Simulation summary

DFT-HSE06 gives Pb substituting for Ca (6-fold site) in Ca3TeO6 in P21/c (1 in 12) a theoretical widest gap in the density of states around E$_{F}$ of 4.355 eV and a theoretical E$_{gap}$ (HOMO-LUMO) of 4.355 eV. DFT-r2SCAN gives $\mathrm{Hf_{Zn}}$ in lithium niobate-type GeO$_{3}$Zn (substitution level 1/8) a theoretical widest gap in the density of states around E$_{F}$ of 2.277 eV and a theoretical E$_{gap}$ (HOMO-LUMO) of 2.277 eV.